Computed values

Within LDA, MnAl2 in P4/mmm is found to have a net magnetic moment μ of 0.3 μB per atom. SrInF6 in No. 225 (on the lattice of CaInF6) was studied in HSE06, where its computed electronic band gap equals 0.0 eV.